Calculated properties

theta-aluminum(III) oxide [C2/m, monoclinic], hafnium incorporated on the aluminum sublattice complexed with magnesium incorporated on the aluminum sublattice, in its lowest form at each charge
functional: DD-r2SCAN
remark: not checked against measurements
lowest eigenvalue of the elastic dipole tensor in charge state 0 (positive for lattice expansion): 18.9 eV
intermediate eigenvalue of the elastic dipole tensor in charge state 0 (positive for lattice expansion): 22.2 eV
largest principal value of the elastic dipole tensor in charge state 0 (positive for lattice expansion): 23.6 eV

rutile germanium(IV) oxide [P42/mnm, tetragonal], arsenic incorporated on the germanium sublattice complexed with gallium incorporated on the germanium sublattice, in its lowest form at each charge
functional: r²SCAN
remark: not checked against measurements
lowest eigenvalue of the elastic dipole tensor in charge state 0 (positive for lattice expansion): 2.1 eV
intermediate eigenvalue of the elastic dipole tensor in charge state 0 (positive for lattice expansion): 2.3 eV
largest principal value of the elastic dipole tensor in charge state 0 (positive for lattice expansion): 2.7 eV

baddeleyite (zirconium(IV) oxide), calcium incorporated on the zirconium sublattice complexed with titanium incorporated on the zirconium sublattice, in its lowest form at each charge
functional: r²SCAN
remark: the pair may not be bound; the supercell may bias an open shell's anisotropy; not checked against measurements
minimum eigenvalue of the elastic dipole tensor P(q = -3), electron chemical potential at the VBM (positive for a defect that expands the host): 3.8 eV
elastic dipole tensor, middle principal component, q = -3, E_F at VBM, positive if the defect expands the lattice: 4.3 eV
most positive principal value of the elastic dipole tensor for charge state -3, Fermi level pinned at the VBM (positive for an expansive defect): 18.4 eV

m-hafnium(IV) oxide, sulfur incorporated on the oxygen sublattice complexed with yttrium incorporated on the hafnium sublattice, in its lowest form at each charge
functional: HSE
remark: not checked against measurements
minimum eigenvalue of the elastic dipole tensor P(q = -1), electron chemical potential at the VBM (positive for a defect that expands the host): 2.3 eV
elastic dipole tensor, middle principal component, q = -1, E_F at VBM, positive if the defect expands the lattice: 18.0 eV
most positive principal value of the elastic dipole tensor for charge state -1, Fermi level pinned at the VBM (positive for an expansive defect): 31.3 eV

alpha-gallium mononitride, fluorine incorporated on the nitrogen sublattice complexed with sulfur incorporated on the nitrogen sublattice, in its lowest form at each charge
functional: HSE
remark: not checked against measurements
minimum eigenvalue of the elastic dipole tensor P(q = +1), electron chemical potential at the VBM (positive for a defect that expands the host): 14.8 eV
elastic dipole tensor, middle principal component, q = +1, E_F at VBM, positive if the defect expands the lattice: 23.8 eV
most positive principal value of the elastic dipole tensor for charge state +1, Fermi level pinned at the VBM (positive for an expansive defect): 30.8 eV

BN [F-43m], interstitial Sb, in the lowest form on its migration path
functional: HSE
remark: depends on the cell's size; a rival form or path lies close; not checked against measurements
minimum eigenvalue of the elastic dipole tensor P(q = +3), electron chemical potential at the VBM (positive for a defect that expands the host): 53.8 eV
elastic dipole tensor, middle principal component, q = +3, E_F at VBM, positive if the defect expands the lattice: 63.7 eV
most positive principal value of the elastic dipole tensor for charge state +3, Fermi level pinned at the VBM (positive for an expansive defect): 63.7 eV

wurtzite AlN [P63mc], Ga on Al's site next to Hf on Al's site, in its lowest form at each charge
functional: HSE
remark: not checked against measurements
lowest eigenvalue of the elastic dipole tensor in charge state 0 (positive for lattice expansion): 14.0 eV
intermediate eigenvalue of the elastic dipole tensor in charge state 0 (positive for lattice expansion): 15.4 eV
largest principal value of the elastic dipole tensor in charge state 0 (positive for lattice expansion): 16.7 eV

hexagonal lanthanum sesquioxide [P-3m1, trigonal], strontium incorporated on the lanthanum sublattice complexed with zirconium incorporated on the lanthanum sublattice, in its lowest form at each charge
functional: r²SCAN
remark: not checked against measurements
lowest eigenvalue of the elastic dipole tensor in charge state 0 (positive for lattice expansion): -8.7 eV
intermediate eigenvalue of the elastic dipole tensor in charge state 0 (positive for lattice expansion): -4.9 eV
largest principal value of the elastic dipole tensor in charge state 0 (positive for lattice expansion): -3.0 eV

zincite (zinc monoxide), aluminum incorporated on the zinc sublattice complexed with nitrogen incorporated on the oxygen sublattice, in its lowest form at each charge
functional: r²SCAN
remark: not checked against measurements
lowest eigenvalue of the elastic dipole tensor in charge state 0 (positive for lattice expansion): -3.1 eV
intermediate eigenvalue of the elastic dipole tensor in charge state 0 (positive for lattice expansion): -3.1 eV
largest principal value of the elastic dipole tensor in charge state 0 (positive for lattice expansion): -2.9 eV

α-quartz SiO2 [P3221], Ge on Si's site next to S on O's site, in its lowest form at each charge
functional: r²SCAN
remark: not checked against measurements
lowest eigenvalue of the elastic dipole tensor in charge state 0 (positive for lattice expansion): 2.4 eV
intermediate eigenvalue of the elastic dipole tensor in charge state 0 (positive for lattice expansion): 4.3 eV
largest principal value of the elastic dipole tensor in charge state 0 (positive for lattice expansion): 10.6 eV

magnesium monoxide [Fm-3m, cubic], palladium interstitial, in the lowest form on its migration path
functional: GGA-PBEsol
remark: not checked against measurements
lowest eigenvalue of the elastic dipole tensor in charge state 0 (positive for lattice expansion): 21.2 eV
intermediate eigenvalue of the elastic dipole tensor in charge state 0 (positive for lattice expansion): 32.7 eV
largest principal value of the elastic dipole tensor in charge state 0 (positive for lattice expansion): 42.5 eV

bixbyite In2O3 [Ia-3], Ga on In's site next to Mo on In's site, in its lowest form at each charge
functional: r²SCAN
remark: the supercell may bias an open shell's anisotropy; not checked against measurements
minimum eigenvalue of the elastic dipole tensor P(q = +1), electron chemical potential at the VBM (positive for a defect that expands the host): -14.0 eV
elastic dipole tensor, middle principal component, q = +1, E_F at VBM, positive if the defect expands the lattice: -12.0 eV
most positive principal value of the elastic dipole tensor for charge state +1, Fermi level pinned at the VBM (positive for an expansive defect): -11.5 eV

3C-carborundum, nitrogen incorporated on the carbon sublattice complexed with the silicon vacancy, in its lowest form at each charge
functional: HSE
remark: the spin is unsure; not checked against measurements
minimum eigenvalue of the elastic dipole tensor P(q = -1), electron chemical potential at the VBM (positive for a defect that expands the host): -3.9 eV
elastic dipole tensor, middle principal component, q = -1, E_F at VBM, positive if the defect expands the lattice: -3.9 eV
most positive principal value of the elastic dipole tensor for charge state -1, Fermi level pinned at the VBM (positive for an expansive defect): 6.9 eV

rhombohedral lanthanum aluminium oxide [R-3c, rhombohedral], fluorine incorporated on the oxygen sublattice complexed with the lanthanum vacancy, in its lowest form at each charge
functional: r²SCAN
remark: rough, as the host's stress is far from linear; not checked against measurements
minimum eigenvalue of the elastic dipole tensor P(q = -2), electron chemical potential at the VBM (positive for a defect that expands the host): -6.9 eV
elastic dipole tensor, middle principal component, q = -2, E_F at VBM, positive if the defect expands the lattice: 0.3 eV
most positive principal value of the elastic dipole tensor for charge state -2, Fermi level pinned at the VBM (positive for an expansive defect): 4.0 eV

CuAu-type InGaAs2, hafnium incorporated on the gallium sublattice, an ordered alloy, in its lowest form at each charge
functional: DD-r2SCAN
remark: not checked against measurements
minimum eigenvalue of the elastic dipole tensor P(q = +1), electron chemical potential at the VBM (positive for a defect that expands the host): 2.6 eV
elastic dipole tensor, middle principal component, q = +1, E_F at VBM, positive if the defect expands the lattice: 6.7 eV
most positive principal value of the elastic dipole tensor for charge state +1, Fermi level pinned at the VBM (positive for an expansive defect): 6.7 eV

zircon (ZrSiO4), sulfur incorporated on the oxygen sublattice complexed with the oxygen vacancy, in the lowest form on its migration path
functional: r²SCAN
remark: not checked against measurements
minimum eigenvalue of the elastic dipole tensor P(q = +2), electron chemical potential at the VBM (positive for a defect that expands the host): 3.0 eV
elastic dipole tensor, middle principal component, q = +2, E_F at VBM, positive if the defect expands the lattice: 12.9 eV
most positive principal value of the elastic dipole tensor for charge state +2, Fermi level pinned at the VBM (positive for an expansive defect): 21.4 eV

cubic diamond (carbon), substitutional tin complexed with the carbon self-interstitial, in its lowest form at each charge
functional: DD-r2SCAN
remark: depends on the cell's size; the spin is unsure
lowest eigenvalue of the elastic dipole tensor in charge state 0 (positive for lattice expansion): 57.8 eV
intermediate eigenvalue of the elastic dipole tensor in charge state 0 (positive for lattice expansion): 66.0 eV
largest principal value of the elastic dipole tensor in charge state 0 (positive for lattice expansion): 113.7 eV

rutile tin(IV) oxide [P42/mnm, tetragonal], tantalum incorporated on the tin sublattice complexed with the tin vacancy, in its lowest form at each charge
functional: DD-r2SCAN
remark: not checked against measurements
minimum eigenvalue of the elastic dipole tensor P(q = -3), electron chemical potential at the VBM (positive for a defect that expands the host): 5.6 eV
elastic dipole tensor, middle principal component, q = -3, E_F at VBM, positive if the defect expands the lattice: 10.6 eV
most positive principal value of the elastic dipole tensor for charge state -3, Fermi level pinned at the VBM (positive for an expansive defect): 13.0 eV

zinc-blende indium monophosphide, carbon incorporated on the phosphorus sublattice complexed with phosphorus on the indium site, in its lowest form at each charge
functional: DD-r2SCAN
minimum eigenvalue of the elastic dipole tensor P(q = +1), electron chemical potential at the VBM (positive for a defect that expands the host): -20.3 eV
elastic dipole tensor, middle principal component, q = +1, E_F at VBM, positive if the defect expands the lattice: -17.3 eV
most positive principal value of the elastic dipole tensor for charge state +1, Fermi level pinned at the VBM (positive for an expansive defect): -17.3 eV

hafnium zirconate [Pc, monoclinic], aluminum incorporated on the zirconium sublattice complexed with tantalum incorporated on the hafnium sublattice, an ordered alloy, in its lowest form at each charge
functional: r²SCAN
remark: not checked against measurements
lowest eigenvalue of the elastic dipole tensor in charge state 0 (positive for lattice expansion): -16.0 eV
intermediate eigenvalue of the elastic dipole tensor in charge state 0 (positive for lattice expansion): -10.6 eV
largest principal value of the elastic dipole tensor in charge state 0 (positive for lattice expansion): 0.3 eV

beta-trisilicon tetranitride, boron incorporated on the silicon sublattice complexed with germanium incorporated on the silicon sublattice, in its lowest form at each charge
functional: DD-r2SCAN
remark: the supercell may bias an open shell's anisotropy; not checked against measurements
lowest eigenvalue of the elastic dipole tensor in charge state 0 (positive for lattice expansion): -9.0 eV
intermediate eigenvalue of the elastic dipole tensor in charge state 0 (positive for lattice expansion): -3.0 eV
largest principal value of the elastic dipole tensor in charge state 0 (positive for lattice expansion): -1.2 eV

wurtzite beryllium monoxide [P63mc, hexagonal], ruthenium interstitial, in the lowest form on its migration path
functional: GGA-PBEsol
remark: a rival form or path lies close; the supercell may bias an open shell's anisotropy; not checked against measurements
minimum eigenvalue of the elastic dipole tensor P(q = +1), electron chemical potential at the VBM (positive for a defect that expands the host): 19.3 eV
elastic dipole tensor, middle principal component, q = +1, E_F at VBM, positive if the defect expands the lattice: 25.1 eV
most positive principal value of the elastic dipole tensor for charge state +1, Fermi level pinned at the VBM (positive for an expansive defect): 45.8 eV

WC-type tantalum(III) nitride, vanadium incorporated on the tantalum sublattice complexed with the tantalum vacancy, in the lowest form on its migration path
functional: r²SCAN
remark: not checked against measurements
lowest eigenvalue of the elastic dipole tensor (positive for lattice expansion): -31.7 eV
intermediate eigenvalue of the elastic dipole tensor (positive for lattice expansion): -10.2 eV
maximum eigenvalue of the elastic dipole tensor P_ij (positive = expansive): -7.0 eV

monoclinic gallium sesquioxide, beryllium incorporated on the gallium sublattice complexed with iron incorporated on the gallium sublattice, in its lowest form at each charge
functional: r²SCAN
remark: the supercell may bias an open shell's anisotropy; not checked against measurements
minimum eigenvalue of the elastic dipole tensor P(q = +1), electron chemical potential at the VBM (positive for a defect that expands the host): -14.3 eV
elastic dipole tensor, middle principal component, q = +1, E_F at VBM, positive if the defect expands the lattice: -11.6 eV
most positive principal value of the elastic dipole tensor for charge state +1, Fermi level pinned at the VBM (positive for an expansive defect): -2.8 eV

cubic scandium sesquioxide, nitrogen incorporated on the oxygen sublattice complexed with nitrogen incorporated on the oxygen sublattice, in its lowest form at each charge
functional: HSE
remark: the supercell may bias an open shell's anisotropy; not checked against measurements
minimum eigenvalue of the elastic dipole tensor P(q = +3), electron chemical potential at the VBM (positive for a defect that expands the host): 8.1 eV
elastic dipole tensor, middle principal component, q = +3, E_F at VBM, positive if the defect expands the lattice: 15.1 eV
most positive principal value of the elastic dipole tensor for charge state +3, Fermi level pinned at the VBM (positive for an expansive defect): 17.9 eV

diamond cubic Si [Fd-3m], Bi on Si's site next to Zn on Si's site, in its lowest form at each charge
functional: HSE
minimum eigenvalue of the elastic dipole tensor P(q = -1), electron chemical potential at the VBM (positive for a defect that expands the host): 9.1 eV
elastic dipole tensor, middle principal component, q = -1, E_F at VBM, positive if the defect expands the lattice: 10.6 eV
most positive principal value of the elastic dipole tensor for charge state -1, Fermi level pinned at the VBM (positive for an expansive defect): 10.6 eV

HfSiO4 [I41/amd], F on O's site next to Y on Hf's site, in its lowest form at each charge
functional: HSE
remark: the supercell may bias an open shell's anisotropy; not checked against measurements
minimum eigenvalue of the elastic dipole tensor P(q = +1), electron chemical potential at the VBM (positive for a defect that expands the host): 10.6 eV
elastic dipole tensor, middle principal component, q = +1, E_F at VBM, positive if the defect expands the lattice: 13.6 eV
most positive principal value of the elastic dipole tensor for charge state +1, Fermi level pinned at the VBM (positive for an expansive defect): 18.9 eV